rev-vdW-DF2//r2SCAN+rVV10 predicts that an inhibitor layer of 3-hexyne (bound by hexyne + H* → C6H11*) on TiN(111) capped by 1 ML O in the next-layer N positions, with one in three O bearing H (A = 1.62 nm² per cell) (remark: r2SCAN+rVV10 missed its lab check on layers' densities and losses) has a coverage at saturation, defined by site exhaustion or by further molecules gaining over 0.5 eV less than the first of 3.1 molecules per nm².